DFT results

Ge on Si's site near the interface of SiO2 on Si0.75Ge0.25(110) strained to Si (1.1 Å into the amorphous SiO2 from interface 1, at a site bonded to 4 O) was studied in HSE06 (remark: one site in one model; shallow levels aren't counted), where its stable charge across the gap of Si0.75Ge0.25 equals 0.00 e. Within HSE06, B on Si's site with added H near the interface of pseudomorphic Si0.75Ge0.25 on Si(001) (0.7 Å into the Si from interface 1) (remark: one site in one model; shallow levels aren't counted) is found to have a stable charge across the gap of Si0.75Ge0.25 of 0.00 e.